rhombohedral Ac3CmZr4O14 [R-3m, no. 166]; r2SCAN; effective valence band density of states (300 K) 7.8e+20 cm^-3; E(VB) − E(VB−1) in the spin channel of the valence-band maximum 0.33 eV; energy distance to the opposite-spin VBM 0.71 eV